DFT results

## α-GaBr2 (space group Pnna), (001) surface, 10.0 Å film
WC results
calculated smallest direct gap: 3.251 eV

## Ga2BaGe2(10-11) slab (space group P-3m1, No. 164), 10.0-Å-thick slab
TM results
density of electronic states g(E) within roughly 0.2 eV on either side of the Fermi level: 0.116 states/eV per atom

## IrNi (space group I41/amd), (001) surface, 7.5 Å film
DFT (LDA) results
density of electronic states g(E) within roughly 0.2 eV on either side of the Fermi level: 1.740 states/eV per atom

## Ca2SrO3 (space group P-3m1, No. 164)
DFT-r2SCAN results
CBM effective mass: 0.55 m_e

## Cu2SrSiS4 (space group I-42m, No. 121)
DFT-PBEsol results
calculated VBM–CBM gap: 1.32 eV
measured: Cu2SrSiS4 (trigonal): band gap 3.4 eV

## Nb4B2SnGe(11-20) slab (space group P-6m2, No. 187), 8.2-Å-thick slab
BEEF-vdW results
remark: doubtful: it includes the strain energy of another functional's geometry
surface energy γ: 2.44 J/m²

## BiAg2SbSe4 (space group Imma, No. 74), point defect As_{Se} (next to 3 Ag, 1 Bi and 2 Sb), 1 in every 16 substituted
DFT-HSE06 results
calculated largest Eg near the Fermi energy: 0.421 eV
calculated gap between the highest occupied and lowest unoccupied levels: 0.000 eV

## BiYSe (space group P4/nmm, No. 129)
DFT-r2SCAN results
a-axis lattice constant: 4.264 Å
cell length c: 8.937 Å

## PtPd5GeSi2 (space group Amm2), (010) surface, 22.3 Å film
DFT-r2SCAN results
surface energy γ: 1.51 J/m²

## Sc3Y5As8 (space group R-3m, No. 166), neutral point defect V_{Y} (site 1 of 3), 32-atom supercell, elemental reference states
DFT-PBEsol results
formation energy E_f: 6.25 eV

## Co (space group Fm-3m), In substituting for Co, 1 in 27
MS-B86bl results
remark: doubtful: it includes the strain energy of another functional's geometry
energy of substitution: 1.11 eV

## AlZnCu4 (space group C2/m, No. 12), point defect Cd_{Zn}, 1 in every 6 substituted
vdW-DF2 results
remark: doubtful: it includes the strain energy of another functional's geometry
energy of substitution: 0.71 eV